Computed values

Compound & Space group & System & Functional & Bulk modulus K [GPa] \\
\hline
Ta4WRu & P4/mmm, tetragonal & - & MACE-MPA-0 (machine-learned potential) & 286 \\
MoSi2-type Cr2Al & - & - & DFT-r2SCAN & 200 \\
LiPdCu6 & P4/mmm, tetragonal & 1 + 1 superlattice & DFT-PBEsol & 139 \\
ordered Ta0.5Nb0.5MnNi2 & P4/nmm, tetragonal & 2 + 2 superlattice & PET-OMat-S (machine-learned potential) & 121 \\
Zr3GaC & Cmcm, orthorhombic & - & SevenNet-0 (machine-learned potential) & 104 \\
ordered CuAl0.5Ga0.5O2 & P2/c, monoclinic & 2 + 2 superlattice & SevenNet-l3i5 (machine-learned potential) & 158 \\
Pd2NiPtSi2 & P-4m2, tetragonal & 1 + 1 superlattice & MACE-MPA-0 (machine-learned potential) & 181 \\
ordered PdPtSi0.5Ge0.5 & P3m1, trigonal & 1 + 1 superlattice & PET-OMat-S (machine-learned potential) & 156 \\